When CdZnO2 [R-3m] is calculated with PBEsol, the mean atomic volume is 11.2 Å³ per atom.
When PbSn4S5 [I4/mmm, tetragonal] (+2% uniaxial deformation along [001]) is calculated with MACE-MPA-0 (machine-learned potential), the mean atomic volume is 25.9 Å³ per atom.
When Zn2Ta2CrO8 [C2/c, monoclinic] is calculated with PBE+U, the mean atomic volume is 12.0 Å³ per atom.
We ran PBE on HfTiSe4 [P21/m, monoclinic] and found that its mean atomic volume is 22.2 Å³ per atom.
We ran PET-MAD-S 1.6 (machine-learned potential) on W2TeO9 [Cmmm, orthorhombic] and found that its mean atomic volume is 14.8 Å³ per atom.
We ran GFN1-xTB (tight binding) on wurtzite SiGe [P63mc, hexagonal] (-2.4% uniaxial deformation along [11-20]) and found that its mean atomic volume is 22.9 Å³ per atom.
We ran PBE+D3(BJ) on Nb3MoS4Se4 [Pm, monoclinic] and found that its mean atomic volume is 19.6 Å³ per atom.
We ran GFN1-xTB (tight binding) on GeSnSi4N8 [P1, triclinic] (-1.2% uniaxial deformation along [100]) and found that its mean atomic volume is 11.0 Å³ per atom.
We ran PET-OMat-S (machine-learned potential) on Ge3SiO8 [Cmmm, orthorhombic] and found that its mean atomic volume is 9.3 Å³ per atom.
We ran PBE on GeBiInTe4 [P2, monoclinic] and found that its mean atomic volume is 35.2 Å³ per atom.
We ran PBEsol on Pt4Ni4Ge3Ti5 [Pm, monoclinic] and found that its mean atomic volume is 14.0 Å³ per atom.
We ran PBE on Ta2HfSi6 [C222, orthorhombic] and found that its mean atomic volume is 15.2 Å³ per atom.
When HfTi4N5 [R-3m, rhombohedral] (-1.5% uniaxial deformation along [11-20]) is calculated with PBE, the mean atomic volume is 10.0 Å³ per atom.
We ran r²SCAN on Sn2GeSi5 [Cmm2] and found that its mean atomic volume is 23.7 Å³ per atom.
When NbMoN2 [P63/mmc, hexagonal] (+2.4% uniaxial deformation along [0001]) is calculated with MACE-MPA-0 (machine-learned potential), the mean atomic volume is 10.5 Å³ per atom.
We ran rev-vdW-DF2 on Ge3C5 [Cm, monoclinic] (pressurized to 3 GPa) and found that its mean atomic volume is 12.1 Å³ per atom.